Simulation summary

O vacancy near the interface of amorphous Al2O3 on one-layer WSe2, distance to interface 2 = 5.5 Å, in a-Al2O3, Al coordination number 3 / r²SCAN+rVV10 (remark: one site in one model; one charge is only metastable; includes a wider rearrangement of the stack; an unsure charge correction; a lower structure may be missing; the same calculation in HSE06 missed its lab check) / thermodynamic charge transition level ε(+2/+1) relative to the valence band maximum of monolayer WSe2: 1.63 eV